When Lu2In2Te3Se (R-3m) (gap: own, wavelength: 365, period: 100, width: 30, height: 150) is calculated with r2SCAN with the gap of VASP's r2SCAN, with independent particles, the optical constant n of the film at a wavelength of 365 nm is 4.19 and the film extinction coefficient at 365 nm is 2.44.

When IrTe3 (Pca21) (gap: HSE06, wavelength: 365, period: 100, width: 30, height: 150) is calculated with r2SCAN+rVV10, with independent particles, the optical constant n of the film at a wavelength of 365 nm is 3.48 and the film extinction coefficient at 365 nm is 2.87.

We ran r2SCAN with the gap of HSE06, with independent particles on MgHf2CoNi2Sb3 (P3m1) (gap: HSE06, wavelength: 365, period: 100, width: 30, height: 100) and found that its optical constant n of the film at a wavelength of 365 nm is 3.90 and its film extinction coefficient at 365 nm is 2.43.

When Hf2Pt2InSb (P-4m2) (gap: HSE06, wavelength: 365, period: 100, width: 30, height: 150) is calculated with PBEsol with the gap of HSE06, with independent particles, the optical constant n of the film at a wavelength of 365 nm is 3.72 and the film extinction coefficient at 365 nm is 3.04.

When LaCo2B2 (I4/mmm) (gap: HSE06, wavelength: 365, period: 100, width: 30, height: 150) is calculated with r2SCAN, with independent particles, the optical constant n of the film at a wavelength of 365 nm is 2.75 and the film extinction coefficient at 365 nm is 2.17.

When SrBi2SnS5 (P3m1) (gap: own, wavelength: 365, period: 100, width: 30, height: 150) is calculated with r2SCAN, with independent particles, the optical constant n of the film at a wavelength of 365 nm is 3.91 and the film extinction coefficient at 365 nm is 2.23.

We ran r2SCAN, with independent particles on CuGe3Si (P-3m1) (gap: HSE06, wavelength: 365, period: 100, width: 30, height: 150) and found that its optical constant n of the film at a wavelength of 365 nm is 3.85 and its film extinction coefficient at 365 nm is 2.32.

We ran r2SCAN, with independent particles on Li4AgAuSb2 (P-4m2) (gap: HSE06, wavelength: 365, period: 100, width: 30, height: 150) and found that its optical constant n of the film at a wavelength of 365 nm is 3.74 and its film extinction coefficient at 365 nm is 2.62.

We ran r2SCAN, with independent particles on TaPt2 (Cmcm) (gap: HSE06, wavelength: 365, period: 100, width: 30, height: 150) and found that its optical constant n of the film at a wavelength of 365 nm is 4.71 and its film extinction coefficient at 365 nm is 3.24.

We ran r2SCAN, with independent particles on CaBeAlSiAs (P3m1) (gap: own, wavelength: 365, period: 100, width: 30, height: 150) and found that its optical constant n of the film at a wavelength of 365 nm is 4.26 and its film extinction coefficient at 365 nm is 2.17.

When Hf3TiNi4Ge4 (P-43m) (gap: HSE06, wavelength: 365, period: 100, width: 30, height: 130) is calculated with r2SCAN with the gap of HSE06, with independent particles, the optical constant n of the film at a wavelength of 365 nm is 4.02 and the film extinction coefficient at 365 nm is 2.49.

We ran r2SCAN+D4, with independent particles on CdSb2Se2S2 (R-3m) (gap: own, wavelength: 365, period: 100, width: 30, height: 150) and found that its optical constant n of the film at a wavelength of 365 nm is 3.81 and its film extinction coefficient at 365 nm is 2.93.

When W2MnCoB2 (Pmn21) (gap: HSE06, wavelength: 365, period: 100, width: 30, height: 150) is calculated with r2SCAN, with independent particles, the optical constant n of the film at a wavelength of 365 nm is 3.01 and the film extinction coefficient at 365 nm is 2.91.

We ran r2SCAN+rVV10 with the gap of G0W0@r2SCAN, with independent particles on Li2MgCdBi2 (P-4m2) (gap: G0W0, wavelength: 365, period: 100, width: 30, height: 150) and found that its optical constant n of the film at a wavelength of 365 nm is 4.13 and its film extinction coefficient at 365 nm is 2.27.

When ScZrCoNiAs2 (R3m) (gap: HSE06, wavelength: 365, period: 100, width: 30, height: 150) is calculated with an index that was given by hand (remark: with an index that was given by hand), the optical constant n of the film at a wavelength of 365 nm is 4.03 and the film extinction coefficient at 365 nm is 2.47.

We ran r2SCAN+U, with independent particles on CuPdPt2O4 (P2/m) (gap: HSE06, wavelength: 365, period: 100, width: 30, height: 150) and found that its optical constant n of the film at a wavelength of 365 nm is 2.69 and its film extinction coefficient at 365 nm is 1.13.

We ran r2SCAN with the gap of G0W0@r2SCAN, with independent particles on SrCaMg4BiSb3 (P3m1) (gap: G0W0, wavelength: 365, period: 100, width: 30, height: 150) and found that its optical constant n of the film at a wavelength of 365 nm is 4.54 and its film extinction coefficient at 365 nm is 1.51.

When WNiB (Pnma) (gap: HSE06, wavelength: 365, period: 100, width: 30, height: 180) is calculated with r2SCAN, with independent particles, the optical constant n of the film at a wavelength of 365 nm is 3.08 and the film extinction coefficient at 365 nm is 2.92.

We ran r2SCAN, with independent particles on Ca4Nd2Pb2CO (P4/mmm) (gap: HSE06, wavelength: 365, period: 100, width: 30, height: 150) and found that its optical constant n of the film at a wavelength of 365 nm is 2.98 and its film extinction coefficient at 365 nm is 2.49.

When TiWRe2 (R-3m) (gap: HSE06, wavelength: 365, period: 100, width: 30, height: 150) is calculated with PBEsol, with independent particles, the optical constant n of the film at a wavelength of 365 nm is 3.96 and the film extinction coefficient at 365 nm is 3.41.

We ran PBEsol with the gap of HSE06, with independent particles on HfZrOsPdSb2 (R3m) (gap: HSE06, wavelength: 365, period: 100, width: 30, height: 150) and found that its optical constant n of the film at a wavelength of 365 nm is 4.25 and its film extinction coefficient at 365 nm is 2.92.

We ran r2SCAN, with independent particles on W4Re8Al8Si15Bi4Sb (I4/mmm) (gap: HSE06, wavelength: 365, period: 100, width: 30, height: 150) and found that its optical constant n of the film at a wavelength of 365 nm is 4.02 and its film extinction coefficient at 365 nm is 1.71.

We ran PBEsol with the gap of HSE06, with independent particles on ScMgRhSn (F-43m) (gap: HSE06, wavelength: 365, period: 100, width: 30, height: 150) and found that its optical constant n of the film at a wavelength of 365 nm is 4.13 and its film extinction coefficient at 365 nm is 2.69.

We ran r2SCAN, with independent particles on Re3H (R-3c) (gap: HSE06, wavelength: 365, period: 100, width: 30, height: 150) and found that its optical constant n of the film at a wavelength of 365 nm is 4.48 and its film extinction coefficient at 365 nm is 3.45.

We ran r2SCAN with the gap of HSE06, with independent particles on Co3Pd2O9 (P-1) (gap: HSE06, wavelength: 365, period: 100, width: 30, height: 150) and found that its optical constant n of the film at a wavelength of 365 nm is 3.09 and its film extinction coefficient at 365 nm is 1.83.

We ran r2SCAN, with independent particles on Ca3LaSn4 (Pmm2) (gap: HSE06, wavelength: 365, period: 100, width: 30, height: 150) and found that its optical constant n of the film at a wavelength of 365 nm is 2.30 and its film extinction coefficient at 365 nm is 2.61.

When Hf5Si3B (P63/mcm) (gap: HSE06, wavelength: 365, period: 100, width: 30, height: 150) is calculated with PBEsol, with independent particles, the optical constant n of the film at a wavelength of 365 nm is 2.89 and the film extinction coefficient at 365 nm is 2.64.

When 3R-molybdenum(IV) sulfide (gap: G0W0, wavelength: 365, period: 100, width: 30, height: 150) is calculated with r2SCAN with the gap of G0W0@r2SCAN, with independent particles, the optical constant n of the film at a wavelength of 365 nm is 3.84 and the film extinction coefficient at 365 nm is 2.31.

We ran r2SCAN, with independent particles on Al2BiSb2 (P3m1) (gap: HSE06, wavelength: 365, period: 100, width: 30, height: 150) and found that its optical constant n of the film at a wavelength of 365 nm is 4.10 and its film extinction coefficient at 365 nm is 2.36.

When 3R-molybdenum sulfoselenide (R3m) (gap: G0W0, wavelength: 365, period: 100, width: 30, height: 150) is calculated with r2SCAN with the gap of G0W0@r2SCAN, with independent particles, the optical constant n of the film at a wavelength of 365 nm is 3.70 and the film extinction coefficient at 365 nm is 2.31.

When CuGeSi3 (P-3m1) (gap: HSE06, wavelength: 365, period: 100, width: 30, height: 150) is calculated with r2SCAN, with independent particles, the optical constant n of the film at a wavelength of 365 nm is 4.43 and the film extinction coefficient at 365 nm is 2.06.

We ran PBEsol, with independent particles on W2ReC3 (P-62c) (gap: HSE06, wavelength: 365, period: 100, width: 30, height: 150) and found that its optical constant n of the film at a wavelength of 365 nm is 3.88 and its film extinction coefficient at 365 nm is 2.59.